Calculations on the (101) twin interface in MnP-type NiSi with LAK + Landauer transport (remark: the same calculation in r2SCAN missed its lab check on pure metals' clean boundaries; a lower structure may exist) yield a specific resistance of 1.71 fΩ m², a mean electron reflectance of 51.5 % and a Landauer G/A of 0.3002 ×10¹⁵ S/m².
Calculations on As on Si's site next to interstitial H in α-quartz SiO2 in P3221 (net spin 1 μB at charge +1 and 0 μB at charge 0, in a metastable form at charge +1) with HSE06 (remark: it has rearranged away from the named sites; one charge is never the lowest (negative U)) yield a generalised configuration coordinate offset ΔQ between the +1 and 0 charge states of 3.55 amu^½ Å and a max. atomic displacement, +1/0 of 0.58 Å.